First-principles data

monoclinic Mo4SnSTe9 in No. 8 by r²SCAN+rVV10 → mean distance from the Sn site to its first shell of neighbours 2.554 Å
rhombohedral ordered SnS0.25Se0.5Te0.25 in No. 160 by DFT (r2SCAN) (remark: doubtful: the result may have an error that comes from the set-up or the analysis) → mean distance from the Sn site to its first shell of neighbours 3.048 Å
monoclinic Pb3ZrSn2O9 in No. 8 by DFT (r2SCAN) → mean distance from the Sn site to its first shell of neighbours 2.063 Å
monoclinic Ag2AuSn4 in No. 12 by DFT (PBEsol) → mean distance from the Sn site to its first shell of neighbours 3.045 Å